Calculated properties

Within r2SCAN, Ti2CoNiRh2Al2 (P-4m2) is found to have a rhodium 4d occupation number per atom of 8.4, an occupied Rh 4d band center relative to the Fermi level of -3.55 eV, an aluminum 3p occupation number per atom of 2.5 and an occupied Al 3p band center relative to the Fermi level of -3.68 eV.

Within r2SCAN, La8RhPt5 (I-4) is found to have a lanthanum 5d occupation number per atom of 2.1, an occupied La 5d band center relative to the Fermi level of -2.52 eV, a lanthanum 4f occupation number per atom of 0.2, an occupied La 4f band center relative to the Fermi level of -2.43 eV, a rhodium 4d occupation number per atom of 8.4 and an occupied Rh 4d band center relative to the Fermi level of -2.54 eV.

Within r2SCAN, Zr2RuPt5 (Pbam) is found to have a zirconium 4d occupation number per atom of 2.9, an occupied Zr 4d band center relative to the Fermi level of -3.49 eV, a ruthenium 4d occupation number per atom of 7.4, an occupied Ru 4d band center relative to the Fermi level of -2.18 eV, a platinum 5d occupation number per atom of 8.9 and an occupied Pt 5d band center relative to the Fermi level of -3.75 eV.

Ni3GeS (Pmc21) was studied in r2SCAN, where its sulfur 3p occupation number per atom equals 4.6 and its occupied S 3p band center relative to the Fermi level equals -5.56 eV.

SrZnP2 (Pnma) was studied in r2SCAN, where its zinc 3d occupation number per atom equals 10, its occupied Zn 3d band center relative to the Fermi level equals -7.98 eV, its phosphorus 3p occupation number per atom equals 4.3 and its occupied P 3p band center relative to the Fermi level equals -3.06 eV.

Mg2Pd8Bi (Immm) was studied in r2SCAN, where its palladium 4d occupation number per atom equals 9.5, its occupied Pd 4d band center relative to the Fermi level equals -2.60 eV, its bismuth 6s occupation number per atom equals 1.6, its occupied Bi 6s band center relative to the Fermi level equals -11.76 eV, its bismuth 6p occupation number per atom equals 3.1 and its occupied Bi 6p band center relative to the Fermi level equals -4.27 eV.

LaSb3 (C2/m) was studied in r2SCAN+rVV10, where its antimony 5p occupation number per atom equals 3.3 and its occupied Sb 5p band center relative to the Fermi level equals -3.01 eV.

LaCuAl2Si (I4mm) was studied in r2SCAN, where its lanthanum 5d occupation number per atom equals 2.4, its occupied La 5d band center relative to the Fermi level equals -2.81 eV, its lanthanum 4f occupation number per atom equals 0.2, its occupied La 4f band center relative to the Fermi level equals -2.06 eV, its copper 3d occupation number per atom equals 9.7 and its occupied Cu 3d band center relative to the Fermi level equals -4.05 eV.

Within r2SCAN+rVV10, C14H14BrNO5 (P21) is found to have a carbon 2p occupation number per atom of 2.7, a mean energy of the filled carbon 2p states measured from the valence band edge of -5.32 eV, a hydrogen 1s occupation number per atom of 0.7, a mean energy of the filled hydrogen 1s states measured from the valence band edge of -5.65 eV, an oxygen 2p occupation number per atom of 4.4 and a mean energy of the filled oxygen 2p states measured from the valence band edge of -4.55 eV.

Within r2SCAN, ordered MgIn0.5Ga1.5 (C2/c) is found to have an indium 5s occupation number per atom of 1.3, an occupied In 5s band center relative to the Fermi level of -5.27 eV, an indium 5p occupation number per atom of 2.4, an occupied In 5p band center relative to the Fermi level of -3.37 eV, a gallium 4s occupation number per atom of 1.4 and an occupied Ga 4s band center relative to the Fermi level of -5.58 eV.

Within r2SCAN, Y4Rh2Zn5 (P2/m) is found to have an yttrium 4d occupation number per atom of 2.3, an occupied Y 4d band center relative to the Fermi level of -2.12 eV, a rhodium 4d occupation number per atom of 8.5, an occupied Rh 4d band center relative to the Fermi level of -2.58 eV, a zinc 3d occupation number per atom of 10 and an occupied Zn 3d band center relative to the Fermi level of -7.31 eV.

Within r2SCAN, Ti2Ta2Nb3 (C2/m) is found to have a titanium 3d occupation number per atom of 2.8, an occupied Ti 3d band center relative to the Fermi level of -1.21 eV, a tantalum 5d occupation number per atom of 4.0, an occupied Ta 5d band center relative to the Fermi level of -1.67 eV, a niobium 4d occupation number per atom of 4.4 and an occupied Nb 4d band center relative to the Fermi level of -1.61 eV.

Ni3Pt4In (Pmma) was studied in r2SCAN, where its nickel 3d occupation number per atom equals 8.7, its occupied Ni 3d band center relative to the Fermi level equals -1.97 eV, its platinum 5d occupation number per atom equals 9.0, its occupied Pt 5d band center relative to the Fermi level equals -3.44 eV, its indium 5s occupation number per atom equals 1.2 and its occupied In 5s band center relative to the Fermi level equals -7.09 eV.

Within r2SCAN+rVV10, Ca2AgAuSb2 (Pm) is found to have an antimony 5p occupation number per atom of 4.4 and an occupied Sb 5p band center relative to the Fermi level of -2.98 eV.

Within r2SCAN, Cs3RbCd2F9 (P-3m1) is found to have a fluorine 2p occupation number per atom of 5.7 and an occupied F 2p band center relative to the Fermi level of -1.58 eV.

Within r2SCAN+U, BaCoPaO5 (C2/c) is found to have a protactinium 5f occupation number per atom of 1.5, a mean energy of the filled protactinium 5f states measured from the valence band edge of -1.96 eV, an oxygen 2p occupation number per atom of 4.9 and a mean energy of the filled oxygen 2p states measured from the valence band edge of -2.19 eV.

Within r2SCAN+U, NaFe3V3O12 (P1) is found to have an iron 3d occupation number per atom of 5.8, a mean energy of the filled iron 3d states measured from the valence band edge of -6.18 eV, a vanadium 3d occupation number per atom of 2.9, a mean energy of the filled vanadium 3d states measured from the valence band edge of -5.09 eV, an oxygen 2p occupation number per atom of 4.9 and a mean energy of the filled oxygen 2p states measured from the valence band edge of -4.30 eV.

Within r2SCAN+rVV10, anti-Th3P4-type La4Sb3 is found to have a lanthanum 5d occupation number per atom of 2.2, an occupied La 5d band center relative to the Fermi level of -2.05 eV, a lanthanum 4f occupation number per atom of 0.1, an occupied La 4f band center relative to the Fermi level of -1.72 eV, an antimony 5s occupation number per atom of 1.5 and an occupied Sb 5s band center relative to the Fermi level of -9.27 eV.

Within r2SCAN, MnTi4Se8 (F-43m) is found to have a manganese 3d occupation number per atom of 5.3, an occupied Mn 3d band center relative to the Fermi level of -3.58 eV, a titanium 3d occupation number per atom of 2.6, an occupied Ti 3d band center relative to the Fermi level of -2.85 eV, a selenium 4p occupation number per atom of 4.6 and an occupied Se 4p band center relative to the Fermi level of -3.34 eV.

Within r2SCAN, LaBO3 (Cmcm) is found to have a lanthanum 5d occupation number per atom of 1.1, a mean energy of the filled lanthanum 5d states measured from the valence band edge of -2.40 eV, a lanthanum 4f occupation number per atom of 0.2, a mean energy of the filled lanthanum 4f states measured from the valence band edge of -1.40 eV, a boron 2p occupation number per atom of 1.0 and a mean energy of the filled boron 2p states measured from the valence band edge of -4.87 eV.

Within r2SCAN+rVV10, LaCuMgTe3 (P21/m) is found to have a lanthanum 5d occupation number per atom of 1.9, a lanthanum 4f occupation number per atom of 0.2, a mean energy of the filled lanthanum 4f states measured from the valence band edge of -1.66 eV, a copper 3d occupation number per atom of 9.8, a mean energy of the filled copper 3d states measured from the valence band edge of -2.51 eV and a tellurium 5s occupation number per atom of 1.8.

Within r2SCAN, Y2MgCoC (P4/mmm) is found to have an yttrium 4d occupation number per atom of 2.3, an occupied Y 4d band center relative to the Fermi level of -1.90 eV, a cobalt 3d occupation number per atom of 7.7, an occupied Co 3d band center relative to the Fermi level of -2.51 eV, a carbon 2p occupation number per atom of 3.4 and an occupied C 2p band center relative to the Fermi level of -3.40 eV.

Within r2SCAN, Y3Co2Si7 (Cmmm) is found to have an yttrium 4d occupation number per atom of 2.4, an occupied Y 4d band center relative to the Fermi level of -3.14 eV, a cobalt 3d occupation number per atom of 8.1, an occupied Co 3d band center relative to the Fermi level of -2.29 eV, a silicon 3p occupation number per atom of 2.7 and an occupied Si 3p band center relative to the Fermi level of -3.67 eV.

Rb2NaAl3F12 (P21/m) was studied in r2SCAN, where its rubidium 4p occupation number per atom equals 6.0, its mean energy of the filled rubidium 4p states measured from the valence band edge equals -6.55 eV, its aluminum 3p occupation number per atom equals 0.5, its mean energy of the filled aluminum 3p states measured from the valence band edge equals -3.47 eV, its fluorine 2p occupation number per atom equals 5.7 and its mean energy of the filled fluorine 2p states measured from the valence band edge equals -1.71 eV.